Calculated properties

Crystal; Space group; System; Theory; Remark; Result
amorphous Ga-Zn mixed oxide with a molar Ga-to-Zn ratio of 1:1; -; "O atom (of a hydroxyl; neighbours Ga at 1.90 Å (which has 4 O), Zn at 2.14 Å (4 O), Zn at 2.33 Å (4 O); H at 0.989 Å; 0.99 Å from the defect) at interstitial H (charge +1; as a hydroxyl; nearest metals Ga at 2.4 Å, Ga at 2.6 Å, Zn at 2.6 Å, Zn at 2.6 Å and Zn at 2.6 Å), broadened by 1 eV, energy scale aligned to the experimental peak of ZnO"; r2SCAN with a full core hole; "such values missed their lab check; a learned potential made the glass; includes a lasting rearrangement of the glass"; "rising-edge energy at 0.25 Mb in the O K-edge absorption spectrum 533.69 eV; absorption-weighted mean photon energy ⟨E⟩ at the O K edge from 528 to 548 eV 539.51 eV; O K-edge XAS peak position (1st of 2 peaks) 535.7 eV; energy of the 2nd of 2 peaks in the O K-edge XANES 538.4 eV"
ordered GeSe0.75S0.25; P-1; interstitial zinc (Zn_i), ordered phase of the alloy; r2SCAN+rVV10 with HSE06 band edges; "a further charge may be stable; a lower state may be missing"; "upper limit of the stable charge-state range 2 e; lowest stable net charge 0.00 e"
B-doped rutile TiO2 (3 B on Ti sites and 1 on interstitial sites per 12 f.u.); -; most stable configuration found, fully relaxed cell, P1 symmetry; HSE06 on r2SCAN+rVV10 geometries; "not checked against measurements; the rutile cell is partly reconstructed; the rutile cell can't hold a distortion that may lower it"; theoretical E_gap 3.97 eV
zinc-blende AlP; F-43m; Nb on Al's site, with the pure elements as reservoirs; HSE06; "a hybrid suits this metal reservoir poorly; not checked against measurements"; "formation energy with the Fermi level at midgap 2.02 eV; defect charge state q (EF at midgap) 0.00 e; formation energy E_f of the defect with charge +2 for a Fermi level at the top of the valence band 0.68 eV; formation energy E_f of the defect with charge +1 for a Fermi level at the top of the valence band 1.01 eV; formation energy E_f of the defect with charge 0 for a Fermi level at the top of the valence band 2.02 eV"
m-hafnium oxide; -; carbon substitutional on oxygen paired with a niobium substitutional on hafnium (CO–NbHf), charge -2, spin 1/2, on the O site with 4 Hf at a mean 2.20 Å, about C1 symmetry, nucleus: Hf with 7 O at 2.05 to 2.27 Å, 3.43 Å from the atom with the most spin; DD-PBE0 on HSE06 geometries; -; spin density integrated over the atom's Voronoi cell 0.004 electrons
amorphous oxide with a metal composition of In:Ga:Zn = 1:4:1; -; "H atom (neighbours In at 1.83 Å (which has 4 O); nearest O at 2.66 and 2.69 Å) at interstitial H (charge -1; as H on metal; nearest metals In at 1.8 Å, In at 3.0 Å, Ga at 3.1 Å, Ga at 3.2 Å and Ga at 3.2 Å)"; HSE06 on r2SCAN geometries; "such values missed their lab check, which had only other elements; a learned potential made the glass; usually not the lowest form at this charge; includes a lasting rearrangement of the glass"; "²H C_Q 0.042 MHz; asymmetry parameter η of the electric field gradient tensor 0.05"
amorphous In-Ga oxide (In:Ga = 3:1); -; "O atom (bonded to 4 In; 3.83 Å from the defect) at an O vacancy holding two H (charge +2; as one H on metal and a hydroxyl; the missing O was bonded to 2 In and 2 Ga; nearest metals Ga at 1.8 Å, In at 2.4 Å, Ga at 2.4 Å, In at 2.4 Å and Ga at 3.4 Å)"; r2SCAN; "such values missed their lab check; a learned potential made the glass"; "¹⁷O quadrupole coupling C_Q (eQV_zz/h) -2.45 MHz; asymmetry parameter η of the electric field gradient tensor 0.22"
the aqueous oxidation of the Si-H bond of Si(OH)-H on an edge of a ten-atom cage cut from silicon and capped with H, as on a (100) face (a cluster model of silicon) by H2O2 with F⁻; -; 3 further explicit waters, etchant at 1 mol/L, its parts already together, multistep oxidation; r2SCAN-D4/SMD//B3LYP-D4; this method missed its lab check; "G(reactant complex) − G(separated reactants) at 25 °C 6.5 kJ/mol; activation free energy ΔG‡ from the isolated reactants to TS1 at 25 °C (H transfer with formation of the Si-O bond) 42.8 kJ/mol; Gibbs energy of the addition intermediate at 25 °C measured from the isolated reactants 46.1 kJ/mol; Gibbs free energy of TS2 (H–O formation, Si–H and O–O cleavage, H transfer) relative to the separated reactants at 25 °C 45.4 kJ/mol; free energy of the product complex with respect to the isolated reactants at 25 °C -436.2 kJ/mol"